First-principles data

Formula; Symmetry; System; Functional; Seebeck coefficient at 600 K and an electron concentration of 10²¹ cm⁻³ with a scattering rate proportional to the density of states [uV/K]; p-type Seebeck coefficient S (p = 10²¹ cm⁻³, T = 600 K, τ⁻¹ ∝ DOS) [uV/K]
Bi1 Te6 Tl9; I4/m, no. 87; temperature: 600, bands: hse06, doping: 21; Boltzmann transport with scattering in proportion to the density of states (r2SCAN's bands fitted to HSE06's, with spin-orbit coupling); -11; 3
Cs2 Pt1 Te2; Immm, no. 71; temperature: 600, bands: hse06, doping: 21; Boltzmann transport with scattering in proportion to the density of states (r2SCAN's bands fitted to HSE06's, with spin-orbit coupling); -80; 79
pyrite-type PtP2; Pa-3; -; Boltzmann transport with scattering in proportion to the density of states (r2SCAN's bands fitted to HSE06's, with spin-orbit coupling); -6; 37
Fe1 Ni1 Sb2 Zr2; I-42d, no. 122; temperature: 600, doping: 21; scattering in proportion to the density of states in r2SCAN with spin-orbit coupling; -52; 180
K3SbSe3; P213; temperature: 600, bands: hse06, doping: 21; Boltzmann transport with scattering in proportion to the density of states (r2SCAN's bands fitted to HSE06's, with spin-orbit coupling); -242; 214
Co3 Ge5 Li3 Ni2 Ti5; C2, no. 5; -; Boltzmann transport with scattering in proportion to the density of states (r2SCAN's bands fitted to HSE06's, with spin-orbit coupling); -84; 192
Cu3 Na1 O2; Ibam, no. 72; temperature: 600, bands: hse06, doping: 21; Boltzmann transport with scattering in proportion to the density of states (r2SCAN's bands fitted to HSE06's, with spin-orbit coupling); -53; 102
P4 Se3; Pnma, no. 62; -; Boltzmann transport with scattering in proportion to the density of states (r2SCAN's bands fitted to HSE06's, with spin-orbit coupling); -23; 32
Co5 Ge5 Li3 Ta2 Ti3; R3m, no. 160; temperature: 600, bands: hse06, doping: 21; Boltzmann transport with scattering in proportion to the density of states (r2SCAN's bands fitted to HSE06's, with spin-orbit coupling); -140; 113
CsTlCl2; Fm-3m; temperature: 600, bands: hse06, doping: 21; Boltzmann transport with scattering in proportion to the density of states (r2SCAN's bands fitted to HSE06's, with spin-orbit coupling); -51; 183
delafossite CuScO2; R-3m; temperature: 600, bands: hse06, doping: 21; Boltzmann transport with scattering in proportion to the density of states (r2SCAN's bands fitted to HSE06's, with spin-orbit coupling); -66; 263
Ni3 O8 Zn2; C2/m, no. 12; -; Boltzmann transport with scattering in proportion to the density of states (r2SCAN's bands fitted to HSE06's, with spin-orbit coupling); -81; 177
realgar (As4S4); P2_1/c, no. 14; -; Boltzmann transport with scattering in proportion to the density of states (r2SCAN's bands fitted to HSE06's, with spin-orbit coupling); -42; 35
Cu1 Li1 Te1; I-4c2, no. 120; temperature: 600, bands: hse06, doping: 21; Boltzmann transport with scattering in proportion to the density of states (r2SCAN's bands fitted to HSE06's, without spin-orbit coupling); -10; 58
delafossite CuCoO2; -; temperature: 600, bands: hse06, doping: 21; Boltzmann transport with scattering in proportion to the density of states (r2SCAN's bands fitted to HSE06's, with spin-orbit coupling); -97; 342
O2 Zn1; Pa-3, no. 205; temperature: 600, bands: hse06, doping: 21; Boltzmann transport with scattering in proportion to the density of states (r2SCAN's bands fitted to HSE06's, with spin-orbit coupling); -237; 96